First-principles data

With scalar-relativistic PBE0, we obtain for the strontium–molybdenum neutral-atom pair in isolation (lowest electronic state found, relative to the separate atoms) (remark: not checked against measurements) an interatomic potential energy U(r) at r = 0.3 Å of 9799.1 eV, an interatomic potential energy U(r) at r = 0.4 Å of 4653.1 eV, an interatomic potential energy U(r) at r = 0.45 Å of 3333.8 eV, an interatomic potential energy U(r) at r = 0.5 Å of 2378.4 eV, an interatomic potential energy U(r) at r = 0.6 Å of 1309.0 eV and an interatomic potential energy U(r) at r = 0.7 Å of 785.6 eV.